{"formula": "Mo at the Σ5 (210)[001] symmetric tilt grain boundary in fcc Ir", "case": "solute in place of Ir, solute density per area 1.21 nm⁻²", "xc": "PBEsol+SOC + Landauer transport", "remark": "the same calculation in r2SCAN missed its lab check on pure metals' clean boundaries; may not be converged", "solute contribution to the specific grain boundary resistance [fΩ m²]": 0.066, "area-specific resistance [fΩ m²]": 0.563, "mean electron reflectance [%]": 52.4, "Landauer G/A [×10¹⁵ S/m²]": 0.9310}
{"formula": "Cl⁺ fragment ion production via e⁻ + WClBr3 → WBr3 + Cl⁺ + 2e⁻ in the gas phase", "xc": "B2GP-PLYP-D3(BJ)//ωB97X-D3(BJ)", "remark": "not checked against measurements", "0 K thermochemical threshold energy [eV]": 16.89}
{"formula": "Ga2O3 in the amorphous state", "case": "Ga atom (bonded to 5 O; 3.92 Å from the defect) at an O vacancy holding one H (charge +1; as H on metal; the missing O was bonded to 3 Ga; nearest metals Ga at 1.9 Å, Ga at 2.2 Å, Ga at 2.3 Å, Ga at 3.3 Å and Ga at 3.7 Å)", "xc": "HSE06 on r²SCAN geometries", "remark": "such values missed their lab check; a learned potential made the glass", "⁷¹Ga quadrupolar coupling constant C_Q [MHz]": -28.6}
{"formula": "amorphous HfO2 with 6.7 OH/nm²", "case": "H2 adsorbed on a full inhibitor layer of (dimethylamino)trimethylsilane (bound by SiMe3(NMe2) + H* → SiC3H9* + C2H7N; 2.5 per nm²), cell footprint 1.19 nm²", "xc": "transition-state theory on r²SCAN+rVV10", "remark": "this method missed its lab check on layers' densities and losses; one patch of a glass that a learned potential made", "activation energy of non-dissociative desorption at 250 °C (Arrhenius) [eV]": 0.03, "log10(A_des / s⁻¹) for molecular desorption at 250 °C": 13.3, "lg(k_des/s⁻¹), molecular desorption, T = 150 °C": 12.9, "lg(k_des/s⁻¹), molecular desorption, T = 250 °C": 13.0, "lg(k_des/s⁻¹), molecular desorption, T = 350 °C": 13.0, "lg(k_des/s⁻¹), molecular desorption, T = 450 °C": 13.1}
{"formula": "gas-phase reaction Rh(tfac)3 + NH3 → Rh(NH2)(tfac)2 + Htfac", "case": "tfac: trifluoroacetylacetonato", "xc": "r²SCAN-D4//PBE0-D3(BJ)", "remark": "not checked against measurements", "ΔH_rxn at 298 K [kJ/mol]": 162.5}
{"formula": "Cl-terminated Si(100)-(2×1), one Cl per surface dimer atom", "case": "reaction Ru(dmbd)(CO)3 → Ru(dmbd)(CO)2* + CO (Ru(dmbd)(CO)3 = tricarbonyl(2,3-dimethylbutadiene)ruthenium), cell footprint 1.18 nm²", "xc": "r²SCAN+rVV10", "remark": "the saddle may be that of another motion", "dTS(Ru–Cl) of the bond formed in the reaction [angstrom]": 2.98, "Ru–C separation at the saddle point for the bond that breaks [angstrom]": 3.24, "lower limit of the transition-state imaginary frequency [1/cm]": 29, "zero-point correction to the activation energy measured from the separated reactants [eV]": -0.06}
{"formula": "STHs (O-O peroxide defect, q = +2) in a-In-Ga-O (In/Ga = 1/5)", "case": "within a few Å of an O site at EV, initially d(O–Ga) = 1.81, 1.98 Å and d(O–In) = 2.07 Å", "xc": "r²SCAN", "remark": "a learned potential made the glass; not checked against measurements, and a related check on crystals missed; a single hole may be bound too weakly; one site in one model; the holes would rather be in the valence band", "effective electron correlation energy (U) [eV]": 0.16}
{"formula": "graphite cut parallel to the (0001) plane", "case": "one impact of a neutral 36 eV Ar atom, incident along the normal, aimed at a point 0.1 Å from the middle of the widest gap between the top atoms, on a line that passes 1.32 Å from C at the top and 1.36 Å from C at the top, slab at 0 K, at the moment of the greatest force on the projectile", "xc": "PBEsol on r²SCAN geometries", "remark": "not checked against measurements; one trajectory, not a mean", "potential energy relative to the slab at rest and the projectile at infinity [eV]": 18.65}
{"formula": "Be/Hf co-substituted wurtzite AlN with cation-site fractions of 16.7% Be and 16.7% Hf", "case": "fully relaxed, single Al32Be8Hf8N48 SQS", "xc": "r²SCAN", "remark": "not checked against measurements", "a-axis lattice parameter [angstrom]": 3.170, "c-axis lattice constant [angstrom]": 4.907}
{"formula": "wurtzite Al0.75Sc0.25N with Gd on 2.08% of the cation sites", "case": "stress-free, one quasi-random Al35Sc12GdN48 cell, lowest unconstrained path found for polarization reversal in 48 formula units", "xc": "LDA", "remark": "not checked against measurements", "switching barrier Eb [meV per formula unit]": 69.4}
{"formula": "SiHCl3* → SiHCl2* + Cl* on the Si-terminated tetragonal MoSi2(112) surface", "xc": "rev-vdW-DF2", "remark": "this method missed its lab check", "activation energy from the adsorbed reactant [eV]": 0.56, "transition-state energy referenced to the vapour-phase reactant [eV]": 0.17}
{"formula": "gaseous tetraisopropoxohafnium (Hf(OiPr)4)", "case": "Hf atom (bonded to 4 O), free gas-phase molecule", "xc": "PBEsol ΔSCF on r²SCAN+rVV10 geometries", "remark": "its lab check passed, but lacked some of these elements; its calibration, in a metal, may not carry over; less sure for a transition metal in a compound", "Hf 4f7/2 binding energy (referenced to the vacuum level, calibrated to one measured line) [eV]": 20.90}
{"formula": "adsorbed GeCl4 on the Si0.5Ge0.5(100)-2×1 surface with singly H-terminated dimers (one H per dimer atom)", "case": "coverage 0.82 per nm², reacted: split into GeCl3 (on Ge) and Cl (on Si), 1 Ge-Cl bond opened", "xc": "r²SCAN+rVV10", "remark": "not checked against measurements; one random arrangement of the alloy; other products may be lower", "reactive adsorption energy from the gas (negative if exothermic) [eV]": -0.97}
{"formula": "V_O defect in amorphous InGaZnO4 with a low density of 4.75 g/cm³", "xc": "HSE06", "remark": "a learned potential made the glass; not checked against measurements", "site-to-site standard deviation of the minimum single-hop vacancy migration barrier, q = +2 [eV]": 0.35}
{"formula": "free pair of neutral cobalt and nickel atoms", "case": "lowest-energy state found, classical scattering from the repulsive branch, as a function of c.m. collision energy", "xc": "scalar-relativistic ωB97M-V", "remark": "not checked against measurements", "transport cross-section σtr at E = 100 eV [Å²]": 3.16, "transport cross-section σtr at E = 300 eV [Å²]": 1.97, "transport cross-section σtr at E = 1000 eV [Å²]": 1.06, "transport cross-section σtr at E = 3000 eV [Å²]": 0.565}
{"formula": "beta-Si3N4", "case": "B_Si, M_tot = 1 μ_B at q = 0, M_tot = 0 μ_B at q = -1", "xc": "r²SCAN", "remark": "from an extrapolated curve; such values missed their lab check", "lattice relaxation energy in charge state 0, starting from the relaxed structure of charge state -1 [eV]": 0.58, "Huang–Rhys S of the final charge state 0 after a vertical transition at the geometry of charge state -1": 9.5}